Calculated properties

According to DFT (PBEsol), TaW₂NbP₄ in P6̄m2, No. 187 has an electronic density of states near the Fermi level (within about 0.2 eV) of 0.432 states/eV per atom, a G_VRH of 142.1 GPa, a Hill-averaged Young's modulus of 353.9 GPa, a second-order elastic constant C11 of 342.7 GPa, a second-order elastic constant C12 of 128.2 GPa and a second-order elastic constant C13 of 178.8 GPa.
At the DFT (PBEsol) level, Ba₂AgAuO₄ in C2/m, No. 12 shows a formation energy of -1.5 eV per atom.
According to r²SCAN+D3(BJ), Mg6ZnAl in Pm-3 has a formation energy of 0.0 eV per atom.
At the DFT (r2SCAN) level, TaRh₂Al in P4/mmm, No. 123 shows a unit cell dimension a of 2.887 angstrom, a c lattice constant of 6.911 angstrom, a D_calc of 11.93 g/cc, a mean distance to the closest neighbouring atom of 2.624 angstrom and a mean separation ⟨d⟩ between rhodium and its 13 closest neighbors of 2.776 angstrom.
According to rev-vdW-DF2, Sn₄SiGe₃ in Pmm2, No. 25 (+4.5% [001]/[100] shear strain) has an electronic density of states near the Fermi level (within about 0.2 eV) of 0.144 states/eV per atom, an E_strain of 5.890 meV/atom and a shear stress τ of 1.379 GPa.
According to AM05, LaLuZrGa₂ in I4̄m2, No. 119 (under 4 GPa pressure) has an atomic volume of 23 A^3/atom.
According to DFT (r2SCAN), NbMo2C2N in Amm2 has a calculated band-gap energy of 0.0 eV.
According to DFT (PBEsol), Y2SnN in R-3m has a second-order elastic constant C13 of 59.80 GPa, a second-order elastic constant C33 of 192.5 GPa, a second-order elastic constant C44 of 59.19 GPa, a Drude plasma energy ħω_p averaged over directions of 3.883 eV, an intraband plasma frequency ω_p (E ∥ ab) of 4.523 eV and a ρ_0λ averaged over transport directions of 21.85 10⁻¹⁶ Ω m².
At the N12 level, MnMg₃Se₄ in P4̄2m, No. 111 shows an electron effective mass of 2.63 mₑ.
According to SevenNet-l3i5 (machine-learned potential), Nb₂B in R3m, No. 160 has a frequency of the lowest Γ-point optical mode (negative values denote imaginary frequencies) of 46.81 cm^-1.
According to ωB97X, SrCaBr₄ in Cmmm, No. 65 (at the lattice parameters of SrCaCl₄) has a calculated smallest direct gap of 10.46 eV.
At the PBEsol+SOC level, L21 MnCo₂Al shows a net spin moment of 1.0 μB per atom. When it is measured, the saturation moment per atom is 1 μB.